NbAg2 (P6/mmm) / vdW-DF / D(E) averaged from about 0.4 eV below to about 0.4 eV above EF 0.514 states/eV per atom / highest Γ-point phonon frequency of the simulation cell 212.6 cm⁻¹
BaPdGe3 (Fmm2) / PBEsol / D(E) averaged from about 0.4 eV below to about 0.4 eV above EF 0.341 states/eV per atom
Ti2CuAg3 (P-6m2) / optB88-vdW / D(E) averaged from about 0.4 eV below to about 0.4 eV above EF 0.819 states/eV per atom / ΔH_mix relative to TiCu2 (P6/mmm) and TiAg2 (P6/mmm) 30.42 meV per atom
FeGe (Pm-3m) / optB86b-vdW (remark: doubtful) / D(E) averaged from about 0.4 eV below to about 0.4 eV above EF 0.615 states/eV per atom
ZrTaC2 (P4mm), same cell size and shape as TiTaC2 / optB88-vdW / D(E) averaged from about 0.4 eV below to about 0.4 eV above EF 0.256 states/eV per atom
Zr3C2Si (P6_3/mmc) / PBEsol / D(E) averaged from about 0.4 eV below to about 0.4 eV above EF 0.277 states/eV per atom / isotropic shear modulus μ (Hill approximation) 125.4 GPa / Hill Young's modulus EH 305.0 GPa / elastic stiffness constant C11 336.6 GPa / elastic stiffness constant C12 94.45 GPa / elastic stiffness constant C13 108.2 GPa
ordered Sr0.5Ca0.5Ge (Amm2) / PBEsol / D(E) averaged from about 0.4 eV below to about 0.4 eV above EF 0.416 states/eV per atom / highest Γ-point phonon frequency of the simulation cell 206.4 cm⁻¹ / ΔH_mix relative to SrGe (Cmcm) and CaGe (Cmcm) 10.91 meV per atom
Ta4TiVN6 (P-6) / rMS-RPBEl / D(E) averaged from about 0.4 eV below to about 0.4 eV above EF 0.172 states/eV per atom
CaMgInZn2 (F222) / PBEsol / D(E) averaged from about 0.4 eV below to about 0.4 eV above EF 0.469 states/eV per atom / highest Γ-point phonon frequency of the simulation cell 256.7 cm⁻¹ / ΔH_mix relative to CaMg2Zn2 (I4/mmm) and CaIn2Zn2 (I4/mmm) -36.57 meV per atom
Ba6SrCa2Zn3 (Cmm2), +3% biaxial strain in the (001) plane / r2SCAN+rVV10 / D(E) averaged from about 0.4 eV below to about 0.4 eV above EF 1.143 states/eV per atom / direction-averaged in-plane stress σip (positive for tension) 0.839 GPa
SrAgAuAl3 (P6_3/mmc) / MS-PBEl / D(E) averaged from about 0.4 eV below to about 0.4 eV above EF 0.311 states/eV per atom / ΔH_mix relative to SrAg2Al3 (P6/mmm) and SrAu2Al3 (P6/mmm) 0.762 meV per atom
Fe6BSi2 (P-62m) / HSE06 / D(E) averaged from about 0.4 eV below to about 0.4 eV above EF 0.293 states/eV per atom / spin polarisation of the electronic states near the Fermi level -36.20 % / largest atomic spin magnetic moment 2.735 μB
Ti3ZnC2 (P63/mmc) / WC / D(E) averaged from about 0.4 eV below to about 0.4 eV above EF 0.527 states/eV per atom
Ag2Au2Sn (Cm) / r2SCAN+rVV10 / D(E) averaged from about 0.4 eV below to about 0.4 eV above EF 0.275 states/eV per atom
Nb3VW2 (P3m1) / TM / D(E) averaged from about 0.4 eV below to about 0.4 eV above EF 1.029 states/eV per atom / ΔH_mix relative to V2W (P-3m1) and Nb2W (P-3m1) 27.17 meV per atom
Mo3AlCN (P-3m1), same cell size and shape as Ti3AlCN / r2SCAN+SOC / D(E) averaged from about 0.4 eV below to about 0.4 eV above EF 0.762 states/eV per atom
Sn2GeSi6C (Cm) / PBEsol / D(E) averaged from about 0.4 eV below to about 0.4 eV above EF 0.098 states/eV per atom / highest Γ-point phonon frequency of the simulation cell 563.6 cm⁻¹ / ΔH_mix relative to Ge3Si6C (Cm) and Sn3Si6C (Cm) 44.09 meV per atom
Ga4P3N (Pm-3m) / r2SCAN+SOC / D(E) averaged from about 0.4 eV below to about 0.4 eV above EF 0.425 states/eV per atom
TaTiB4 (Pmmm), 1:1 superlattice / HSE12s / D(E) averaged from about 0.4 eV below to about 0.4 eV above EF 0.203 states/eV per atom
Ba2Pd2Ag (C2/m) / r2SCAN+rVV10 / D(E) averaged from about 0.4 eV below to about 0.4 eV above EF 0.455 states/eV per atom
LaCuAuGe2 (F222) / HSEsol / D(E) averaged from about 0.4 eV below to about 0.4 eV above EF 0.209 states/eV per atom
ZnHfBi (P4/nmm) / BEEF-vdW / D(E) averaged from about 0.4 eV below to about 0.4 eV above EF 0.457 states/eV per atom
rutile VO2 / vdW-DF-cx / D(E) averaged from about 0.4 eV below to about 0.4 eV above EF 0.538 states/eV per atom / spin polarisation of the electronic states near the Fermi level 76.60 % / largest atomic spin magnetic moment 1.002 μB
SrCa3Mg6Ga2 (R3m) / rMS-RPBEl / D(E) averaged from about 0.4 eV below to about 0.4 eV above EF 0.614 states/eV per atom / ΔH_mix relative to Ca2Mg3Ga (R-3m) and Sr2Mg3Ga (R-3m) 2.276 meV per atom